Within r2SCAN+U, a fluorite-type CoF$_2$(3 3 1) slab (terminated by F over Co) is found to have a displacement of surface fluorine atoms away from the middle of the slab of 0.01 Å.